DFT results

NaGaTe2 (space group Cmc21); r2SCAN; electronic contribution to the dielectric constant 6.45; lowest Γ-point optical vibrational wavenumber 28 1/cm; highest zone-centre vibrational frequency including the LO shift 244 1/cm; mean polar phonon frequency 148 1/cm
Sr2TaO4 (space group I4/mmm); r2SCAN; enthalpy of formation -3.07 eV per atom
Pt$_2$Sn$_2$TeS (space group P2$_1$, No. 4); r²SCAN+rVV10; average volume per atom 21.3 Å³/atom
K$_3$Ni$_5$O$_{10}$ (space group Cm, No. 8); r²SCAN+U; magnetic moment 0.00 μB per atom
Cu3Au3Nb2Se8 (space group R3m); r²SCANh; magnetic moment 0.00 μB per atom
SnV$_6$O$_8$F$_6$ (space group C2/m, No. 12); r2SCAN; average volume per atom 12.8 Å³/atom
Pd$_7$Zn$_3$ (space group P4/mmm, No. 123); LDA; average volume per atom 13.6 Å³/atom
MnFeB$_4$ (space group Pmc2$_1$, No. 26), double counting: fixed, bands: r2scan, kelvin: 600, wavelength: 5000; r²SCAN+DMFT at 600 K with a fixed double counting; calculated paramagnetic-state gap in the dynamical mean-field theory calculation of optical properties 0.0 eV; reflectivity at 5000 nm (DMFT) 83 %; optical absorption coefficient α at λ = 5000 nm (DMFT) 22.2 per μm; ratio of DMFT to DFT optical spectral weight up to 0.5 eV 82 %; DMFT solar absorptance of a flat surface 49 %; T$_{vis}$ of a 10 nm metal film from DMFT 21 %
Bi$_2$Co$_4$O$_9$ (space group Pbam, No. 55); r²SCAN+U; bulk modulus K 109 GPa
PdSn$_2$O$_6$ (space group P4$_2$/mnm, No. 136); r2SCAN; ρ$_{calc}$ 6.99 g/cm³; cohesive energy of the solid 4.45 eV per atom
Fe$_2$AlS$_4$ (space group Fd$\bar{3}$m, No. 227); r2SCAN; ρ$_{calc}$ 3.48 g/cm³; ΔE vs. competing phases 75 meV per atom; cohesive energy of the solid 4.27 eV per atom; density of states at the Fermi level 0.66 per eV per atom
sulvanite-type Cu$_3$VTe$_4$ (space group P$\bar{4}$3m, No. 215), temperature: 600, bands: hse06, carriers: holes, doping: 19; strained cells' levels (r²SCAN, without spin-orbit coupling); deformation potential constant for holes 1.0 eV